First-principles data

Mg3HfTi2N6 [C2/m], neutral point defect N_i, 48-atom cell, from the pure elements
functional: PET-OMat-S (machine-learned potential)
ΔEf: 3.42 eV

Zr5Ti3O4 [Cm]
functional: DFT-PBEsol
calculated bandgap: 0.00 eV

Ga4AlN2AsP2 [Pm]
functional: DFT-PBEsol
average volume per atom: 16.9 Å^3/atom

half-Heusler VRuSb, point defect Mn_Ru, 1 in 8
functional: DFT (LDA)
remark: doubtful: the moment doesn't fit the electron count, so bands are partly filled on this k-mesh
net μ_spin per cell: 0.842 Bohr magnetons
maximum local spin moment: 0.989 Bohr magnetons

BaY2O4 (barium yttrium oxide) [Fd-3m], neutral point defect v_O, 28-atom cell
functional: HISS
calculated largest Eg near the Fermi energy: 3.833 eV
calculated energy gap between occupied and unoccupied states: 1.796 eV

TaFePt2 [I4/mmm]
functional: PBEsol+DMFT
max. long-lived d moment (PM state): 1.933 Bohr magnetons
largest equal-time local magnetic moment of any d shell: 2.376 Bohr magnetons

Zr2N2O(010) slab [C2/m], 4.3 Å film
functional: DFT (r2SCAN)
surface energy per unit area: 1.19 J m⁻²

PtHg4Cu3 [Pmmm]
functional: SevenNet-0 (machine-learned potential)
average volume per atom: 17.5 Å^3/atom

Ir5GaAl4 [P4/mmm], neutral Ir-on-Al antisite (site 2 of 2), 40-atom cell, from the pure elements
functional: DFT-PBEsol
ΔEf: 3.74 eV

Zr4CoPd(101) slab [P4/mcc], 6.2 Å film
functional: r2SCAN+rVV10
surface energy per unit area: 2.03 J m⁻²

Ni4CuSe8(001) slab [F-43m], 4.9 Å film
functional: hybrid DFT (HSE06)
remark: doubtful: it includes the strain energy of another functional's geometry
surface energy per unit area: 0.31 J m⁻²

Cs2CaI3Cl [Immm]
functional: PET-MAD-S 1.6 (machine-learned potential)
average volume per atom: 46.5 Å^3/atom

6H-BaFeO3
functional: PBEsol+DMFT
max. long-lived d moment (PM state): 4.504 Bohr magnetons
largest equal-time local magnetic moment of any d shell: 4.558 Bohr magnetons

Hf3TiSe8 [P2/m]
functional: r2SCAN+D3(BJ)-ATM
remark: doubtful: it includes the strain energy of another functional's geometry
heat of formation: -1.48 eV/atom

MgLaY [I4mm]
functional: hybrid DFT (HSE06)
electronic density of states near the Fermi level (within about 0.4 eV): 0.993 states/eV per atom

G-phase Ti6Co7Al16
functional: hybrid DFT (HSE06)
electronic density of states near the Fermi level (within about 0.4 eV): 0.518 states/eV per atom